Calculated properties

Formula & Symmetry & Case & Functional & Remark & Result \\
\hline
Mo₅CrGe₂ & P-4m2 & - & r²SCAN & - & density of states N(E) averaged over approximately E_F ± 0.4 eV 0.545 states/eV per atom; ΔH_mix relative to Cr₃Ge (Pm-3n) and Mo₃Ge (Pm-3n) 33.1 meV/atom \\
(110) Al₂SiS surface & I-42d & t_film = 11.7 Å & HISS & - & valence band maximum below the vacuum level 5.71 eV \\
(110) AlAgAuY surface & F-43m & t_film = 9.5 Å & optB88-vdW & doubtful: it includes the strain energy of another functional's geometry & surface energy γ 1.19 J m-2 \\
(010) AlLa₂Si surface & Amm2 & t_film = 9.0 Å & r²SCAN+SOC & - & density of states N(E) averaged over approximately E_F ± 0.2 eV 0.970 states/eV per atom \\
AlGa₂N₃ & Pm & neutral Va_N (site 3 of 6), 24 atoms per supercell, pure elements as reference & HSE & doubtful: it includes the strain energy of another functional's geometry & ΔE_f 4.27 eV \\
TiNb3C2P2 & P3m1 & - & optB88-vdW & - & density of states N(E) averaged over approximately E_F ± 0.4 eV 0.291 states/eV per atom \\
ZnTiF₆ (zinc fluorotitanate) & P-31c & neutral Va_Zn, 48-site supercell & HSE & - & theoretical largest energy gap near the Fermi level 6.058 eV; theoretical energy of the lowest unoccupied state relative to the highest occupied state 0.234 eV; net spin magnetic moment per cell 2 μ_B; maximum local spin moment 0.162 μ_B \\
ReMo₃S₄Se₄ & Imm2 & neutral Reᵢ, 24-site supercell & r²SCAN & doubtful: the cells may differ in a second way, such as a distortion that only some of them made, so their differences needn't come from the stated change & density of states N(E) averaged over approximately E_F ± 0.4 eV 0.174 states/eV per atom \\
(100) InPtMg₂Sr surface & I4mm & t_film = 10.9 Å & r²SCAN+SOC & - & electron work function 3.24 eV \\
Ir₆Ti₆Zr₅Y & P-1 & near configuration & GGA-PBEsol & - & density of states N(E) averaged over approximately E_F ± 0.4 eV 0.812 states/eV per atom; E(pair) − E(isolated defects) -0.082 eV \\
(100) Ni₂Pt₄Fe₃ surface & C2/m & t_film = 7.8 Å & r²SCAN & - & density of states N(E) averaged over approximately E_F ± 0.2 eV 0.684 states/eV per atom \\
Al₄CuNi₅ & P4/mmm & - & MACE-MPA-0 (machine-learned potential) & - & elastic stiffness c44 115.7 GPa; ν_VRH 0.334 \\
InSb₃S₆ & P2₁/m & - & r²SCAN+D3(BJ) & - & electron effective mass m* 0.39 m0 \\
(100) Cd₅OS₄ surface & I-4m2 & t_film = 6.1 Å & LDA & doubtful: it includes the strain energy of another functional's geometry & surface energy γ 0.60 J m-2 \\
Y4Pd2Ag & R-3m & Cd substituting for Pd, 1 in 8 & r²SCAN+rVV10 & - & density of states N(E) averaged over approximately E_F ± 0.4 eV 0.750 states/eV per atom \\
KAs₄O₆Br & P6/mmm & neutral Brᵢ, 36 atoms per supercell, pure elements as reference & BLYP+D3 & doubtful: it includes the strain energy of another functional's geometry & ΔE_f 2.21 eV \\